Calculated properties

[r²SCAN+rVV10] cuprous aluminum tetrachloride [Pmn2_1, No. 31]: net spin moment = 0.0 μB/atom
[r²SCAN+U+rVV10] MnO3Tc [R-3, No. 148]: net spin moment = 0.4 μB/atom
[r²SCAN+rVV10] NTeZr [P4/nmm, No. 129]: net spin moment = 0.0 μB/atom
[r2SCAN] Cs2FeCrS4 [C2] (remark: the magnetic order is undecided): net spin moment = 0.0 μB/atom
[r2SCAN] B8W3 [Fmmm, No. 69]: net spin moment = 0.0 μB/atom
[r2SCAN] O12Os2Sr3Tc2 [R32, No. 155]: net spin moment = 0.0 μB/atom
[r2SCAN] potassium hexafluoronickelate(IV) [Fm-3m, No. 225]: net spin moment = 0.0 μB/atom
[r²SCAN+D4] BiBr [C2/m]: net spin moment = 0.0 μB/atom
[r²SCAN+rVV10] Bi2BrCl [C2/m, No. 12]: net spin moment = 0.0 μB/atom
[r2SCAN] Ba2LaSc2NbO9 [P-3m1]: net spin moment = 0.0 μB/atom
[r²SCAN+rVV10] α-NaFeO2-type BiKSe2: net spin moment = 0.0 μB/atom
[r²SCAN+U] CaF6Mo [P4/mnc, No. 128] (remark: the magnetic order is undecided): net spin moment = 0.2 μB/atom
[r2SCAN] K2SiO3 [Cmcm]: net spin moment = 0.0 μB/atom
[vdW-DF-cx] CaI6Pb2 [R-3, No. 148]: net spin moment = 0.0 μB/atom
[r²SCAN+U] Cl6MoTl2 [I4/mmm, No. 139]: net spin moment = 0.0 μB/atom
[PBE] K2Ni(OH)6 [R-3]: net spin moment = 0.0 μB/atom
[r2SCAN] Al3BEu [Pm-3m, No. 221]: net spin moment = 0.0 μB/atom
[r2SCAN] half-Heusler titanium nickel tin: net spin moment = 0.0 μB/atom
[r²SCAN+rVV10] BiClMnSe2 [C2/m, No. 12]: net spin moment = 0.0 μB/atom
[r2SCAN] ZnSnP2 [R3m]: net spin moment = 0.0 μB/atom
[r²SCAN+U] CoO6SbSr2 [P-1, No. 2]: net spin moment = 0.0 μB/atom
[r²SCAN+rVV10] CsAgSiCl6 [P-1]: net spin moment = 0.0 μB/atom
[PBE] Mg4P6Rh7 [Im-3m, No. 229]: net spin moment = 0.0 μB/atom
[r2SCAN] BaOs2Si2 [I4/mmm, No. 139]: net spin moment = 0.0 μB/atom
[r2SCAN] δ-NbNi3: net spin moment = 0.0 μB/atom
[r²SCAN+U] dicalcium ferrite [Pmc2_1, No. 26]: net spin moment = 0.0 μB/atom
[r²SCAN+U] CrCsF6Na [F-43m, No. 216] (remark: the magnetic order is undecided): net spin moment = 0.2 μB/atom
[r²SCAN+U] F10Mn3Pd2 [Pnnm, No. 58]: net spin moment = 0.0 μB/atom
[HSE06] Bi2O5Se2Ti2 [I4/mmm, No. 139]: net spin moment = 0.0 μB/atom
[r²SCAN+rVV10] F4KTi [P4/mmm, No. 123]: net spin moment = 0.0 μB/atom
[r2SCAN] ThRh2P2 [P4/nmm] (remark: the magnetic order is undecided): net spin moment = 0.1 μB/atom
[r²SCAN+D4] Cl5O4P [I-4, No. 82]: net spin moment = 0.0 μB/atom